DFT results

When Hf5Ir4Pd (P4/mmm) is calculated with r2SCAN, the enthalpy of formation is -0.9 eV per atom.